Simulation summary

| crystal | case | method | remark | result |
|---|---|---|---|---|
| Ir(PF<sub>3</sub>)<sub>4</sub> dissociation into Ir(PF<sub>3</sub>)<sub>3</sub> and PF<sub>3</sub> on the Si-terminated (011) surface of IrSi (lattice axes b < a < c) | - | rev-vdW-DF2 | this method missed its lab check | activation barrier from the adsorbed reactant 0.19 eV |
| amorphous In-Ga oxide (In:Ga = 1:5) | Ga atom (bonded to 4 O at 1.83 to 1.89 Å) (the 3rd highest in coupling of 3 such), defect-free, quenched sample 1 | r2SCAN with semicore states | such values missed their lab check; a learned potential made the glass | quadrupole coupling C_Q of ⁷¹Ga -13.6 MHz |
| polar orthorhombic Hf<sub>0.5</sub>Zr<sub>0.5</sub>O<sub>2</sub> doped with 6.25% La (cation-site basis) with both compensating (1.56%) and uncompensated (3.12%) vacancies on the O sites | 0 GPa, Hf<sub>15</sub>Zr<sub>15</sub>La<sub>2</sub>O<sub>61</sub> quasirandom supercell, single configuration | HSE | not checked against measurements | calculated band gap (counting any defect levels) 1.21 eV |
| crystalline InGaZnO<sub>4</sub> (R3m) at a substitutional Sb doping level of 1.4×10²¹/cm³ (Zn-site fraction 11.1%) | layered Ga/Zn ordering, periodically repeated neutral impurities, r2SCAN lattice of the pure host crystal, spin-orbit coupling not included | TASK on r2SCAN geometries | not checked against measurements | mean energy of the Sb p level in the conduction band (above the valence band edge) 5.68 eV; bottom of the Sb p level in the conduction band (above the valence band edge) 5.11 eV; top of the Sb p level in the conduction band (above the valence band edge) 6.45 eV; filling of the Sb p level in the conduction band 0.0 %; share on Sb of the Sb p level in the conduction band 33 % |